| formula | symmetry | case | method | V/N [Å³/atom] |
|---|---|---|---|---|
| Mg₂Au₃Sb | P3̄m1, trigonal | - | HSE06 hybrid DFT | 19.4 |
| HfZrSe2Te2 | P-3m1 | +0.5% biaxial strain in the (0001) plane | r²SCAN+D3(BJ) | 28.1 |
| In₂BP₃ | I4̄m2, tetragonal | -3% uniaxial strain along [001] | DFT (PBEsol) | 19.9 |
| Al₈CoPtNi₂ | C2/m, monoclinic | - | r²SCAN-L | 13.5 |
| LaAsO₄ | I4₁/amd, tetragonal | - | HSE06 hybrid DFT | 14.9 |
| LaCeY₆Ag₄ | I4/mmm, tetragonal | - | DFT (PBEsol) | 25.5 |
| MgSnPSb | I2₁2₁2₁, orthorhombic | - | r2SCAN meta-GGA | 29.4 |
| Ba₂Sr₄ZrO₈ | I4/mmm, tetragonal | - | DFT (PBEsol) | 18.2 |